Simulation summary

the aqueous cleavage of the Si-O bond of Si(OSiH3)F2-OSiH3 (a cluster model of SiO2) by HF2⁻ (3 further explicit waters, etchant at 1 mol/L, an alternative to the lowest path found, associative path) was studied in LC-ωPBE-D3(BJ)/SMD//B3LYP-D4 (remark: this method missed its lab check), where its overall free-energy barrier ΔG‡ (25 °C, largest climb from the reactants or any earlier minimum) equals 35.5 kJ/mol.
Within r2SCAN-D4/SMD//B3LYP-D4, the aqueous cleavage of the Y-O bond of Y(OH)2(H2O)-OY(OH)2(H2O) (a cluster model of Y2O3) by HF (3 further explicit waters, etchant at 1 mol/L, an alternative to the lowest path found, a path on which the metal first binds the new group) (remark: this method missed its lab check; the metal has fewer neighbors than in many solids, so may react far more easily than its film; the metal may hold too few waters; ωB97M-V's barriers on metals are below measured ones; forms with a further bridge, which can be much lower, were left out) is found to have an overall free-energy barrier ΔG‡ (25 °C, largest climb from the reactants or any earlier minimum) of 32.2 kJ/mol.